Computed values

Formula	Space group	Method	Density of states at the Fermi level [per eV per atom]
Fe3PdAl4	P2/m, No. 10	r2SCAN	0.36
Hf5PdSn3	P63/mcm	r2SCAN	0.63
CuGaCr4Se8	F-43m	r2SCAN	0.012
YAu2ZnGa2	P-3m1, No. 164	r2SCAN	0.43
HfNb2Au6	R-3m, No. 166	r2SCAN	0.32
HfAu3Al	Pm-3m, No. 221	r2SCAN	0.45
ordered HgTe0.5Se0.5	R3m, No. 160	r2SCAN+rVV10	0.019
Pd2Pt5Ag	Pbam, No. 55	r2SCAN	1.50
Co4Pt	Imma, No. 74	r2SCAN	0.63
Zr3RhO	Cmcm	r2SCAN	0.46
hexagonal Ta2N	P-31m, No. 162	r2SCAN	0.29
MgAu5Ga	P4/mmm, No. 123	r2SCAN	0.30
Ta3V3Sb2	R32, No. 155	r2SCAN	0.39
Ho3Pd2Ga9	Immm, No. 71	r2SCAN	0.17
BaPt3GeSb	Cmcm, No. 63	r2SCAN	0.37
Ca2Ni3PdP4	P-4m2	r2SCAN	0.52